Simulation summary

| Formula | Space group | System | Functional | Remark | Result |
|---|---|---|---|---|---|
| the reaction Ir(acac)(CO)2* → Ir(acac)(CO)* + CO* on Ir(211) precovered with 1.6 acac per nm² | - | 1.82 nm² cell, acac: acetylacetonate | harmonic transition-state theory on r2SCAN+rVV10//rev-vdW-DF2 | the same calculation in rev-vdW-DF2 missed its lab check on clean surfaces' barriers; the layer has a lower arrangement that the search missed; the layer rearranges into a higher form than its reference, and a lower one may exist; the search may have missed a lower arrangement of the layer; may be too fast, as any rise to the separated fragments isn't counted | log10 of the reaction probability per collision from the gas (300 °C, if the layer doesn't block it) 0.0 |
| surface reaction MoO2Cl2(a) → MoO2Cl(a) + Cl(a) on the Si termination of Mo3Si(110) in the presence of 8.9 preadsorbed Si atoms per nm² | - | 1.35 nm² cell | r2SCAN+rVV10//rev-vdW-DF2 | the same calculation in rev-vdW-DF2 missed its lab check on clean surfaces' barriers; an adsorbed state may be short-lived; no saddle, as the path falls straight to the products | energy of the proposed path's top above the adsorbed reactant 0.13 eV |
| Ge vacancy near the interface of pseudomorphic Si on Si0.75Ge0.25(001) | - | 2.1 Å into the Si0.75Ge0.25 from interface 1, at a site bonded to 4 Si | HISS | one site in one model; one charge is only metastable; the same calculation in HSE06 missed its lab check | transition level above valence band of Si0.75Ge0.25 (+2/+1) -0.07 eV |
| amorphous Al2O3 film on amorphous InGa3Zn2O8 | - | Sn on Ga's site with added H (charge +2; 0.6 Å into the amorphous InGa3Zn2O8 from the interface; nearest its centre are O at 0.9 Å, Sn at 1.3 Å and H at 1.3 Å) in a stack | PBEsol on HSE06 geometries | atoms' shifts narrowly missed their lab check; one small model of the interface; includes a wider rearrangement of the stack; an unsure alignment | initial-state Ga 2p binding-energy shift caused by the defect (one atom 3.8 Å from the defect's centre) 0.49 eV; initial-state O 1s binding-energy shift caused by the defect (one atom 3.9 Å from the defect's centre) -0.13 eV; initial-state Ga 2p binding-energy shift caused by the defect (one atom 4.0 Å from the defect's centre) -0.20 eV; initial-state O 1s binding-energy shift caused by the defect (one atom 4.1 Å from the defect's centre) 0.77 eV; initial-state Ga 2p binding-energy shift caused by the defect (one atom 4.2 Å from the defect's centre) 0.80 eV |
| monoclinic ZrO2 | P21/c | Cl on O's site next to F on O's site, charge +1, spin 1/2, on the O site with 3 Zr at a mean 2.09 Å and the O site with 3 Zr at a mean 2.09 Å, about C1 symmetry, nucleus: O with 4 Zr at 2.17 to 2.26 Å, 2.17 Å from the atom with the most spin | r2SCAN on HSE06 geometries | in a test radical the isotropic part was over 25% off the all-electron value | isotropic ¹⁷O hyperfine coupling a -2.62 MHz; axial ¹⁷O hyperfine coupling b (A∥ = a + 2b) -2.76 MHz |
| am-InGaZnO4 | - | In atom (bonded to 5 O; 3.72 Å from the defect) at an O vacancy with one H 2.3 Å away (charge -1; as H on metal; the missing O was bonded to 1 In and 2 Ga; the metals nearest to the vacant site are Ga at 1.5 Å, Zn at 1.6 Å, Zn at 2.3 Å, Ga at 2.5 Å and Ga at 3.0 Å) | r2SCAN meta-GGA | such values missed their lab check, which had only other elements; a learned potential made the glass; metals trap two of the electrons, and in HSE06 such forms are almost never as stable as charge +1 | quadrupole coupling C_Q of ¹¹⁵In 278 MHz; field-gradient asymmetry η 0.87 |
| tetragonal rutile stannic oxide | - | defect pair of a N dopant on an O site and a Ga dopant on a Sn site, charge -1, spin 1/2, about C2v symmetry, nucleus: Sn with 6 O at 2.04 to 2.07 Å, 4.76 Å from the atom with the most spin | DD-PBE0 on HSE06 geometries | the isotropic part lacks core polarization | isotropic ¹¹⁹Sn hyperfine coupling a 27.9 MHz; axial ¹¹⁹Sn hyperfine coupling b (A∥ = a + 2b) 0.72 MHz |
| amorphous Ga2O3 | - | O atom (bonded to 3 Ga; 2.84 Å from the defect) at an O vacancy (charge 0; the missing O was bonded to 3 Ga; nearest metals Ga at 1.7 Å, Ga at 1.7 Å, Ga at 2.1 Å, Ga at 3.1 Å and Ga at 3.2 Å) | r2SCAN meta-GGA | such values missed their lab check; a learned potential made the glass | quadrupole coupling C_Q of ¹⁷O 6.28 MHz; field-gradient asymmetry η 0.43 |
| single Zn atom adsorbed on monolayer 1T-SnS2 | - | - | r2SCAN+rVV10 | - | distance to the nearest S atom (at its lowest site) 2.30 Å; height above the clean surface's outermost atom (at its lowest site) 0.07 Å; Bader charge (at its lowest site) 0.80 e; magnitude of its Hirshfeld spin moment (at its lowest site) 0.00 μB |
| CHCHN on the Al-terminated (10-11) surface of Ni2Al3 | - | - | rev-vdW-DF2 | - | shortest bond from adsorbate C to surface Al 2.00 Å; shortest bond from adsorbate N to surface Al 1.86 Å; longest C-H bond length within the adsorbate 1.11 Å; C-C bond length within the adsorbate 1.39 Å; C-N bond length within the adsorbate 1.35 Å |
| otherwise H-covered Si(001)-2×1, with its top layer of Ge | - | band of the twist of SiH2 bonded to two Ge (one mode per cell) at the reacting site before the step SiH2* → Si* + H2(g) (bridging the two atoms of one dimer (Ge and Ge)), 2.4 nm² cell | DFT (PBEsol) | - | harmonic wavenumber 527 cm-1 |
| non-crystalline Ga-Zn oxide of metal composition Ga:Zn = 1:5 | - | O atom (bonded to 4 Zn; 3.08 Å from the defect) at an O vacancy holding one H (charge +1; as H on metal; the missing O was bonded to 5 Zn; nearest metals Zn at 2.1 Å, Zn at 2.1 Å, Zn at 2.4 Å, Zn at 2.4 Å and Zn at 2.8 Å) | LAK on r2SCAN geometries | such values missed their lab check; a learned potential made the glass | quadrupole coupling C_Q of ¹⁷O -3.06 MHz |
| cubic Y2O3 | Ia-3 | Ca on Y's site next to Si on Y's site, charge +1, C1 symmetry, atom: the defect's Si, with 4 O as neighbours | r2SCAN meta-GGA | - | on-site force constant (stiffest axis, with all other atoms held) 37.1 eV/Å²; on-site force constant (middle axis, with all other atoms held) 34.0 eV/Å²; on-site force constant (softest axis, with all other atoms held) 31.6 eV/Å² |
| reaction Al(CH3CH(CH2)CH3)* + H* → Al* + CH3CH(CH3)CH3* on Al/Cu-terminated η2-CuAl(001) (axes b < c < a) | - | - | r2SCAN+rVV10//rev-vdW-DF2 | the same calculation in rev-vdW-DF2 missed its lab check; a lower minimum lies just before the saddle | activation barrier from the separately adsorbed reactants 1.19 eV |
| single Cu adatom at an A step (with a square microfacet) of Mg(0001) | - | - | transition-state theory on RPBE with r2SCAN+rVV10's prefactor | the same calculation in r2SCAN+rVV10 missed its lab check on barriers; the adatom is metastable, as it's lower once it enters or rearranges the surface | rate per path of descending the step by a hop (25 °C) 7.5e+08 s⁻¹; rate per path of descending the step by a hop (100 °C) 3.8e+09 s⁻¹; rate per path of descending the step by a hop (250 °C) 2.5e+10 s⁻¹; rate per path of descending the step by a hop (400 °C) 6.9e+10 s⁻¹ |
| interstitial Si near the interface of SiO2 on Si(001) (model 3) | - | 1.0 Å into the amorphous SiO2 from interface 1, bonded to 3 O at charge +2, bonded to 1 H + 3 Si at charge 0 | r2SCAN meta-GGA | one site in one model; one charge is only metastable; the defect moves or rebonds away from this site; the same calculation in HSE06 missed its lab check | transition level above valence band of Si (+2/+1) -0.57 eV |
| amorphous multicomponent oxide with In, Ga and Zn cations in a mole ratio of 4:1:1 | - | In atom (neighbours O at 2.07, 2.08, 2.15 and 2.18 Å; nearest metal In at 3.16 Å; 1.89 Å from the defect) with the most spin in its sphere at an O vacancy with one H 4.0 Å away (charge 0; as H on metal; the missing O was bonded to 3 In and 1 Ga; the metals nearest to the vacant site are In at 1.8 Å, In at 1.9 Å, In at 2.5 Å, In at 3.3 Å and In at 3.4 Å) | HSE06 on r2SCAN geometries | not checked against measurements; a learned potential made the glass; it may ionize in a larger cell; this method's Ga and In couplings were 30 to 70% too small in two measured radicals; the isotropic part lacks core polarization; this form is never the stable one in HSE06 | isotropic ¹¹⁵In hyperfine coupling 1840 MHz; principal ¹¹⁵In hyperfine value (smallest in size) 1779 MHz; principal ¹¹⁵In hyperfine value (middle in size) 1784 MHz; principal ¹¹⁵In hyperfine value (largest in size) 1957 MHz |
| gallium(III) phosphide (GaP) | - | antisite P on the Ga sublattice, charge +1, spin 1/2, about C3v symmetry, nucleus: Ga with 4 P at 2.34 to 2.36 Å, 2.34 Å from the atom with the most spin, mean of 3 alike | r2SCAN on HSE06 geometries | - | net spin on the atom (in its Voronoi cell) 0.010 electrons |
| suspended 8-cation-layer-thick TiO2 membrane cut parallel to the (100) plane of anatase (I41/amd) | - | 2×1 cell, with 3 × (O added as a peroxide) on each face per 72 Å² cell | r2SCAN on r2SCAN+rVV10 geometries | not checked against measurements | surface energy (mean of both faces, relative to the crystal and free O2 at 0 K) 1.29 J/m2; energy change from the bare film (per O added as a peroxide, taking up O2, negative if favorable) 0.766 eV; magnitude of the difference between its faces' vacuum levels 0.00 eV |
| Mg-doped Σ3 (111)[1-10] symmetric tilt grain boundary of fcc Rh | - | one solute atom per 0.75 nm² | RPBE | only its sign in r2SCAN was checked against measurements | Rice-Wang change in the work of separation per solute atom (negative if embrittling) (solute at its most stable site on either fracture surface) -0.46 eV |
| N on O's site with added H near the interface of amorphous Al2O3 on β-Ga2O3(-201) | - | 1.1 Å into the β-Ga2O3 from interface 1 | HISS | one site in one model; not checked against measurements | binding energy (positive if bound) relative to a free H atom (charge 0 before and after) 4.25 eV; binding energy (positive if bound) relative to a free H atom (Fermi level at mid-gap of β-Ga2O3) 4.25 eV; binding energy (positive if bound) relative to a free H atom (Fermi level at the CBM of β-Ga2O3) 2.62 eV |
| NbB2 | P6/mmm | Cr migration by the vacancy mechanism, on Nb's site, paired with a vacancy of Nb | PBEsol on r2SCAN geometries | not checked against measurements | solute-vacancy binding energy (positive if they attract) -0.01 eV |
| non-crystalline In-Ga oxide of metal composition In:Ga = 1:5 | - | Ga atom (neighbours O at 1.82, 1.85, 1.90 and 1.90 Å; nearest metal Ga at 3.11 Å; 2.47 Å from the defect) at interstitial H (charge +1; as a hydroxyl; nearest metals Ga at 2.3 Å, Ga at 2.5 Å, Ga at 2.6 Å, Ga at 3.0 Å and Ga at 3.2 Å) | r2SCAN meta-GGA | such values missed their lab check; a learned potential made the glass | quadrupole coupling C_Q of ⁷¹Ga -15.1 MHz; field-gradient asymmetry η 0.84 |
| non-crystalline In-Zn oxide of metal composition In:Zn = 1:2 | - | In atom (bonded to 6 O at 2.08 to 2.42 Å), defect-free, quenched sample 4 | r2SCAN meta-GGA | such values missed their lab check, which had only other elements; a learned potential made the glass | quadrupole coupling C_Q of ¹¹⁵In -138 MHz; field-gradient asymmetry η 0.52 |